DFT results

We ran DFT-r2SCAN on Ca_Ru^{0} in CaRu2O6 (calcium ruthenium oxide) [P-31m] (27-atom host supercell) and found that its mean outward shift of the defect site's first shell of neighbours is 0.308 Å and its largest shift of a host atom is 0.321 Å.
We ran DFT-r2SCAN on Fe_Si^{0} (next to 1 Fe, 6 Mn and 6 Si) in Mn3FeSi4 (manganese iron silicide) [R3] (32-atom host supercell) and found that its mean outward shift of the defect site's first shell of neighbours is -0.005 Å and its largest shift of a host atom is 0.126 Å.